Calculated properties

* In-Ga-O in the amorphous phase (In:Ga at. ratio 2:1), Ga atom (neighbours O at 1.83, 1.85 and 1.90 Å; H at 1.57 Å; nearest metal Ga at 3.04 Å; 1.57 Å from the defect) at an O vacancy holding one H (charge -1; as H on metal; the missing O was bonded to 2 In and 2 Ga; nearest metals In at 1.9 Å, Ga at 1.9 Å, Ga at 2.1 Å, In at 2.6 Å and Ga at 3.5 Å): LAK ΔSCF on r2SCAN geometries (remark: not checked against measurements; a learned potential made the glass; metals trap two of the electrons, and in HSE06 such forms are almost never as stable as charge +1; without the cell's charged background, about 0.2 eV higher per unit of positive charge) EB(Ga 2p) − ⟨EB(Ga 2p, defect-free film)⟩ 0.13 eV
* IGZO (InGaZnO₄), recoiling O atom, layered Ga/Zn-ordered structure (b < a < c), PKA bonded to 2 Ga and 2 Zn, 182-atom supercell at 0 K, recoil along [0.54 1 0.46], 52° from aiming at a bonded neighbour, passing 1.1 Å from the In atom 4.6 Å ahead, one trajectory after a 14.3 eV recoil: r2SCAN molecular dynamics (remark: may be off, as a trajectory didn't conserve energy well) PKA kinetic energy at t = 312.66 fs 0.08 eV
* 4H-silicon carbide, complex of a Si-site vacancy and vanadium incorporated on the Si sublattice, at the h site of Si and the k site of Si, spin moment 2 μB in charge state -1 and 1 μB in charge state -2: DD-r2SCAN + one-dimensional multiphonon theory with HSE06 coupling (remark: the spin is unsure; a lower electronic state was found; from an extrapolated curve; such values missed their lab check badly, and real capture can be far faster) electron trapping cross-section at room temperature, direct multiphonon mechanism, trap charge -1 before capture 1.9e-19 cm²
* Ga-Zn-O in the amorphous phase (Ga:Zn at. ratio 2:1), O atom (bonded to 2 Ga and 1 Zn; 2.79 Å from the defect) at interstitial H (charge -1; as a hydroxyl; nearest metals Ga at 2.5 Å, Ga at 2.5 Å, Ga at 2.6 Å, Ga at 3.0 Å and Ga at 3.1 Å): HSE06 on r2SCAN geometries (remark: such values missed their lab check; a learned potential made the glass; metals trap two of the electrons; includes a lasting rearrangement of the glass) ¹⁷O quadrupolar coupling constant C_Q 5.58 MHz